Simulation summary

Task: estimate the HSE result for the complex formed by a substitutional Zn dopant and a substitutional Sn dopant in Si (charge -1, spin 1/2, about C3v symmetry, nucleus: Si with 4 Si at 2.35 to 2.36 Å, 5.89 Å from the atom with the most spin, mean of 3 alike).
Answer: net spin on the atom (in its Voronoi cell) 0.030 electrons, net s spin on the atom (in its PAW sphere) 0.002 electrons, net p spin on the atom (in its PAW sphere) 0.011 electrons and net d spin on the atom (in its PAW sphere) 0.001 electrons

Q: What does ωB97X-D3(BJ) give for gaseous ReO2(NH2)⁺ (doublet, cation of: amidodioxorhenium)?
A: The zero-point energy is 0.890 eV, the lowest harmonic wavenumber is 132 cm-1 and the highest harmonic wavenumber is 3564 cm-1.

Q: What does r²SCAN give for the 12 O atoms (those within 4 Å of the defect) at an O vacancy (charge 0; the missing O was bonded to 2 In and 1 Zn; nearest metals In at 1.6 Å, In at 1.7 Å, Zn at 2.2 Å, Ga at 3.2 Å and Zn at 3.3 Å) in amorphous InGaZnO4 of low density (5.24 g/cm³) (remark: not checked against measurements; a learned potential made the glass)?
A: The mean initial-state O 1s binding-energy shift (relative to the same atoms without the defect) is 0.07 eV.

Task: estimate the r2SCAN+rVV10 result for the reaction Mo(CO)6 → Mo(CO)5* + CO* at a full inhibitor layer of methanesulfonic acid (bound by MeSO3H → CH3SO3* + ½ H2; 5.9 per nm²), less one molecule per cell, on bare Mo(110) (1.54 nm² cell) (remark: not checked against measurements; an unconfirmed saddle; the reference layer relaxed to a lower form).
Answer: transition-state energy (relative to the separated reactants) 0.66 eV, activation barrier (from the adsorbed state) 1.12 eV and shift of the transition-state energy by the inhibitor (inhibited less uninhibited surface, each at its best site) 5.97 eV

Q: What does DD-PBE0 on r2SCAN geometries give for interstitially incorporated Mg in amorphous SiO2 (in the 0 charge state, mean over the most stable site of each cell) (remark: not checked against measurements; a learned potential made the glass)?
A: The solution energy (against a free Mg atom) is -0.73 eV.

Q: What does PBE0-D3(BJ)//ωB97X-D3(BJ) give for the complexed product pair [W(OSiH2OSiH2OH)F5···HF] from the reaction of WF6 with HOSiH2OSiH2OH in the gas phase (singlet; second reactant: a molecular model of a pair of neighbouring silanols; surface modeled: silica) (remark: not checked against measurements)?
A: The enthalpy at 298 K relative to the separated reactants is -56.5 kJ/mol.

Q: What does rev-vdW-DF2 give for the reaction Ru(chd)(CO)3(g) + 8 Al(CH3)3(g) → RuAl6(s) + 2 AlH(CH3)2(g) + C6H6(g) + 3 CO(g) + 20 CH3(g) (chd: 1,3-cyclohexadiene) (remark: this method missed its lab check, putting depositions too far uphill)?
A: The electronic reaction energy is 37.09 eV, the reaction free energy with each gas at 1 bar (200 °C) is 24.08 eV, the reaction free energy with each gas at 1 bar (300 °C) is 21.81 eV and the reaction free energy with each gas at 1 bar (400 °C) is 19.56 eV.

Q: What does optB88-vdW//rev-vdW-DF2 give for the bond scission of adsorbed CH2CHCHCH2O that gives CH2CHCHCH2* and O* on ruthenium (0001) (remark: not checked against measurements)?
A: The reaction energy (each species adsorbed separately) is -0.89 eV.

Q: What does transition-state theory on optB88-vdW//r2SCAN+rVV10 give for the reaction O-[C6H15Si]* + HfCl4 → O-HfCl3* + [C6H15Si]Cl at a full inhibitor layer of butyl(dimethylamino)dimethylsilane (bound by SiMe2(nBu)(NMe2) + H* → SiC6H15* + C2H7N; 2.1 per nm²) on amorphous SiO2 with 4.1×10¹⁴ OH/cm² (at a gas pressure of 10 Pa, in a 1.45 nm² simulation cell) (remark: not checked against measurements; one patch of a glass that a learned potential made; the slab has a lower form; with estimated vibrations)?
A: The log10 of the rate constant of the reaction from the adsorbed state in s⁻¹ (250 °C) is -7.4.

Task: estimate the harmonic transition-state theory on RPBE//rev-vdW-DF2 result for the reaction CH3OH* → CH2OH* + H* on Si-terminated TaSi2(10-12).
Answer: log10 of the forward rate constant in s⁻¹ (200 °C) -0.1, log10 of the forward rate constant in s⁻¹ (300 °C) 2.2, log10 of the forward rate constant in s⁻¹ (400 °C) 3.8, log10 of the backward rate constant in s⁻¹ (300 °C, per site at unit coverages) 2.2 and log10 of the reaction probability per collision from the gas (300 °C) -14.4

Q: What does r²SCAN give for F on O's site next to a vacancy of Hf in monoclinic HfO2 [P21/c] (charge -3, on the O site with 3 Hf at 2.04 to 2.14 Å, atom: O with 2 Hf at 1.92 to 1.98 Å, 2.2 Å from the defect)?
A: The Bader charge of O (ground state) is -1.20 e and the change in the Bader charge of O (from the perfect crystal) is 0.09 e.

Task: estimate the DD-RSH-CAM + a hydrogenic model with r2SCAN's band mass result for a substitutional As impurity at the Te site in alpha-GeTe (remark: spin-orbit coupling matters here, and is left out; this method missed its lab check).
Answer: transition level above valence band (0/-1) 0.00 eV and transition level below conduction band (0/-1) 0.55 eV

Q: What does transition-state theory on HSE06-D3(BJ)//r2SCAN+rVV10 give for the reaction GaCl3(g) → GaCl2* + Cl* (dissociative adsorption; GaCl2 goes to the Ga adatom and Cl to the Ga rest atom) at an adatom and the nearest rest atom (bare Ga and bare Ga) on clean GaN(0001) with a 2×2 Ga-adatom reconstruction (1.05 nm² supercell) (remark: r2SCAN+rVV10 missed its lab check on barriers; the saddle may be that of another motion)?
A: The log10 of the rate constant of crossing the barrier in s⁻¹ (from the adsorbed state, 700 °C) is 9.9, the log10 of the rate constant of crossing the barrier in s⁻¹ (from the adsorbed state, 900 °C) is 10.4 and the log10 of the rate constant of crossing the barrier in s⁻¹ (from the adsorbed state, 1100 °C) is 10.7.

Q: What does ωB97M-V/SMD//B3LYP-D4 give for Si-N bond breaking by H3PO4(aq) in SiCN modeled as a Si(OH)3-N(CH3)2 cluster (extra explicit waters: 3, etchant: 1 M, mechanism: associative) (remark: this method missed its lab check)?
A: The electronic energy of the reactant complex relative to the separated reactants is -100.5 kJ/mol, the electronic energy of the first transition state relative to the separated reactants (Si-O forms) is -93.0 kJ/mol, the electronic energy of the intermediate relative to the separated reactants (adduct) is -125.2 kJ/mol, the electronic energy of the second transition state relative to the separated reactants (Si-N breaks) is -86.4 kJ/mol and the electronic energy of the product complex relative to the separated reactants is -178.6 kJ/mol.

Task: estimate the HSE06 on r2SCAN geometries result for Zr-substituted β-Ga2O3 (C2/m, Zr on Ga sites, Zr/(Zr+Ga) = 8.33 at.%, 3.2×10²¹ cm⁻³) (ordered array of neutral impurities, 6 nearest-neighbor O, pure host's r2SCAN lattice, spin-orbit coupling neglected) (remark: this method missed its lab check).
Answer: calculated change in the band gap on doping (between the host-like band edges) 0.011 eV

Task: estimate the RPBE//r2SCAN+rVV10 result for hydroxylated anatase TiO2(001) at 4.7 terminal OH per 100 Å² after adsorbing 0.8 HCl per 100 Å² (1.28 nm² supercell) (remark: a rebuilt layer, which a real surface needn't reach).
Answer: shift of the vacuum level from the unmodified surface (against the potential deep in the slab) -0.22 eV

Q: What does transition-state theory on r2SCAN+rVV10 give for the reaction N-H* + Mo(NtBu)2(NMe2)2 → N-Mo(NtBu)2(NMe2)* + HNMe2 (Mo(NtBu)2(NMe2)2 = bis(tert-butylimido)bis(dimethylamido)molybdenum) at a full inhibitor layer of acetylacetone (enol) (bound by Hacac + NH2* → C5H7O2* + NH3; 3.4 per nm²), less one molecule per cell, on amorphous Si3N4 with surface densities of 4.3 NH2 and 4.3 NH per nm² (at a gas pressure of 10 Pa, in a 1.16 nm² simulation cell) (remark: not checked against measurements; from a constrained structure, not a true saddle; its edge-sharing tetrahedra may be unusually reactive; one patch of a glass that a learned potential made; the slab has a lower form; with estimated vibrations)?
A: The log10 of the reverse rate constant in s⁻¹ (250 °C) is 9.3 and the log10 of the reaction probability per collision (250 °C) is -32.2.

Task: estimate the scalar-relativistic r2SCAN result for an isolated system of one neutral manganese atom and one neutral rhodium atom (lowest state found, a positive value means Rh is the positive end of the dipole).
Answer: dipole moment (0.25 Å apart) -0.46 D, dipole moment (0.3 Å apart) -0.04 D, dipole moment (0.35 Å apart) 0.17 D, dipole moment (0.4 Å apart) 0.95 D, dipole moment (0.45 Å apart) 1.02 D and dipole moment (0.5 Å apart) 1.69 D

Q: What does GGA-PBEsol give for a substitutional As impurity at the Ga site in monoclinic Ga2O3 (Ga_oct site, q = 0)?
A: The distance from As to O (the 2 nearest O) is 1.98 Å, the stretching force constant between As and O (the 2 nearest O) is 4.1 eV/Å², the distance from As to O (the 3rd nearest O) is 2.04 Å, the stretching force constant between As and O (the 3rd nearest O) is 2.1 eV/Å², the distance from As to O (the 4th nearest O) is 2.16 Å and the stretching force constant between As and O (the 4th nearest O) is 0.8 eV/Å².

Q: What does ωB97M-V/SMD//B3LYP-D4 with no outer waters give for the neutral complex [WO(O2)(OH)2(H2O)2] in water (distorted pentagonal bipyramidal, singlet, ligand bound by 2 O; ligand, in any protonation state: peroxide)?
A: The Wiberg bond order from W to the ligand's O is 0.74, the Wiberg bond order from W to oxo is 1.78, the Wiberg bond order from W to hydroxide is 0.70, the lowest Wiberg bond order from W to water is 0.20 and the highest Wiberg bond order from W to water is 0.33.

Q: What does HSE give for a substitutional Br impurity at the Se site in As2Se3 [C2/m, #12] (4i Wyckoff site, 3 As neighbours, mean distance 2.62 Å) (remark: this method missed its lab check)?
A: The highest stable charge is 1 e and the lowest stable charge is -1 e.

Q: What does DD-RSH-CAM give for a substitutional Ir impurity at the Zr site in polar orthorhombic ZrO2 (remark: spin-orbit coupling matters here, and is left out; less sure for a partly filled d or f shell; a charge may not be stable; the carriers may be the host's own)?
A: The transition level above valence band (+3/+2) is 0.20 eV and the transition level below conduction band (+3/+2) is 6.27 eV.

Q: What does r2SCAN + Boltzmann transport give for Si-terminated fluorite NiSi2(111) with an ordered adlayer of one H atom per primitive surface cell ((Ni) subsurface layer 0.78 Å below the top layer as cut, p(1×1) cell) (remark: this method missed its lab check on pure metals; the layer's order was imposed; the layer has no moiré or disorder to scatter from)?
A: The diffuseness 1 - p of electron scattering (share of drift momentum lost, 0 if specular) is 0.499 and the added resistivity times thickness per surface of a thick film is 15.14 μΩ cm nm.

Task: estimate the HSE06 on r2SCAN geometries result for C-site N impurity at the basal 30° Shockley partial dislocation with Si core in SiC [P63mc, #186] (4H polytype, Burgers vector 1/3⟨1-100⟩, line along ⟨11-20⟩, glide plane (0001), core structure: glide set, with its core atoms paired along the line, one defect per 12.3 Å of line) (remark: the same calculation in r2SCAN missed its lab check in Si).
Answer: binding energy to the dislocation (positive if they attract, charge +1) 0.25 eV